Computed values

compound	space group	system	theory	remark	result
BiPO4 (bismuth phosphate)	Pbcn, #60	-	r²SCAN	-	calculated lowest direct band-gap energy E_dir 3.867 eV
C (carbon)	Fd-3m, #227	-1.5% biaxial strain in the (001) plane, other dimensions held	PET-OMat-S (machine-learned potential)	-	E_strain 9.624 meV per atom; mean in-plane stress (negative in compression) -18.35 GPa
Sc5GaN6	C2/m	-	PET-OMAD-S (machine-learned potential)	-	ΔHf -1.76 eV atom⁻¹
Ni3Al (trinickel aluminide)	Fm-3m, #225	-	EAM (force field)	without LO-TO splitting	highest Γ-point phonon frequency 353 cm^-1